Simulation summary

PBEsol+D3 run on BSe (R-3m), at 4 GPa finished: mh* (harmonic average over directions) = 0.452 m₀
r2SCAN+D3(BJ) run on HfW₂O₈ (hafnium tungstate) (P-3m1, #164) (remark: doubtful) finished: mh* (harmonic average over directions) = 3.273 m₀
PBEsol+D3(BJ) run on C₆H₄ClN₃ (P-1, #2) (remark: doubtful) finished: mh* (harmonic average over directions) = 4.292 m₀
EV93 run on CaIn₂SiO₆ (Cc, #9), ε_biax = -2.4% in the (001) plane (remark: doubtful) finished: mh* (harmonic average over directions) = 2.428 m₀
r²SCAN run on Mg2Zn3Se4Te (Imm2) (remark: doubtful) finished: mh* (harmonic average over directions) = 0.667 m₀
WC run on SrNiO₃ (strontium nickelate) (P6₃mc, #186), ε_biax = -0.75% in the (11-20) plane (remark: doubtful) finished: mh* (harmonic average over directions) = 3.637 m₀
GGA-PBEsol run on rubidium indium bismuth chloride (Rb₂InBiCl₆) (R3, #146) finished: mh* (harmonic average over directions) = 0.290 m₀
GGA-PBEsol run on Cd₂SiGeP₃Sb (P1, #1) finished: mh* (harmonic average over directions) = 0.154 m₀
HLE17 run on BaCaAsH (P63mc) (remark: doubtful) finished: mh* (harmonic average over directions) = 1.861 m₀
rVV10 run on GeSnS₂Se₂ (Cm, #8) (remark: doubtful: the gap is so narrow that the bands may be inverted) finished: mh* (harmonic average over directions) = 0.733 m₀
r²SCAN run on ZnAl2O4 spinel (Fd-3m), +3.6% biaxial strain in the (111) plane finished: mh* (harmonic average over directions) = 0.885 m₀, energy relative to the unstrained structure = 32.65 meV/atom, mean biaxial stress (tension positive) = 14.83 GPa
LDA run on indium copper sulfide (InCuS₂) (R-3m, #166) (remark: doubtful) finished: mh* (harmonic average over directions) = 0.671 m₀ [experiment: InCuS2 (roquesite, I-42d): hole mass = 1.3 m_e (Hall effect)]
r²SCAN run on Ga4AlP2As3 (Imm2) finished: mh* (harmonic average over directions) = 0.211 m₀, median of the optical transition energies = 4.674 eV
GGA-PBEsol run on magnesium cadmium zinc sulfide (Mg₃Cd₂ZnS₆) (P-4m2, #115) finished: mh* (harmonic average over directions) = 0.509 m₀
GGA-PBEsol run on barium lanthanum tantalum oxide (Ba₂LaTaO₆) (C2/m, #12), +1% [100] uniaxial strain (remark: doubtful) finished: mh* (harmonic average over directions) = 1.500 m₀
r2SCAN+D3(BJ) run on C₆H₂Cl₂O₄ (P2₁/c, #14), ε_biax = -1% in the (001) plane finished: mh* (harmonic average over directions) = 2.873 m₀, energy relative to the unstrained structure = 0.239 meV/atom, mean biaxial stress (tension positive) = -0.326 GPa
r²SCAN run on rubidium silver zirconium selenide (Rb₂Ag₂ZrSe₄) (C222, #21) (remark: doubtful) finished: mh* (harmonic average over directions) = 0.771 m₀
GGA-PBEsol run on LaCdPS (R-3m, #166), under +3.6% shear between [0001] and [1-100] finished: mh* (harmonic average over directions) = 0.587 m₀, energy relative to the unstrained structure = 3.018 meV/atom, shear stress τ = 1.127 GPa
HSE06+D3 run on CH₄ (methane) (I-43m, #217) (remark: doubtful: the pseudopotential, basis or grid may have caused an error) finished: mh* (harmonic average over directions) = 2.058 m₀
HSE12 run on C₄H₁₆B₅NO₁₁ (P1, #1), biaxially strained by +1.5% in the (001) plane, cell otherwise fixed (remark: doubtful) finished: mh* (harmonic average over directions) = 8.471 m₀
mBEEF run on C₆H₇FO₃ (P1, #1), under 2 GPa (remark: doubtful) finished: mh* (harmonic average over directions) = 6.155 m₀
r2SCAN+SOC run on cesium scandium sulfide (CsScS₂) (P6₃/mmc, #194) finished: mh* (harmonic average over directions) = 0.681 m₀
GGA-PBEsol run on zinc indium aluminum selenide (Zn₃InAlSe₆) (R3, #146), ε_biax = +3% in the (0001) plane finished: mh* (harmonic average over directions) = 0.372 m₀, median of the optical transition energies = 4.834 eV, energy relative to the unstrained structure = 11.04 meV/atom, mean biaxial stress (tension positive) = 2.386 GPa
GGA-PBEsol run on cesium uranium sulfide (Cs₂US₄) (I4/mmm, #139) finished: mh* (harmonic average over directions) = 0.820 m₀, G_Hill = 12.87 GPa, Young's modulus E in the Hill approximation = 33.68 GPa, elastic stiffness coefficient c11 = 92.46 GPa, elastic stiffness coefficient c12 = 11.38 GPa
r²SCAN run on R-niobium pentoxide (C2/m, #12), ε_biax = -1.5% in the (100) plane finished: mh* (harmonic average over directions) = 1.904 m₀
r2SCAN+D3(BJ)-ATM run on C16H11ClO (P1), -1% biaxial strain in the (001) plane finished: mh* (harmonic average over directions) = 2.571 m₀
MS2 run on Mg₃ZnSeTe₃ (P3m1, #156) finished: mh* (harmonic average over directions) = 0.385 m₀
PBEsol+D3 run on CS₂ (carbon disulfide) (P4₂/mnm, #136) (remark: doubtful) finished: mh* (harmonic average over directions) = 1.095 m₀
GLLB-SC run on potassium rubidium lithium telluride (KRb₃Li₄Te₄) (I4mm, #107), ε_biax = -1% in the (001) plane (remark: doubtful) finished: mh* (harmonic average over directions) = 0.914 m₀
r²SCAN run on lutetium cobalt copper oxide (Lu₂CoCuO₆) (R-3, #148) finished: mh* (harmonic average over directions) = 1.882 m₀, largest on-site spin moment = 0.808 μB
HSE12s+SOC run on CuAgAsO3 (Pc) (remark: doubtful) finished: mh* (harmonic average over directions) = 4.759 m₀
r²SCAN run on CsTaAs₂O₈ (C2/m, #12), ε_biax = +1% in the (010) plane (remark: doubtful) finished: mh* (harmonic average over directions) = 4.198 m₀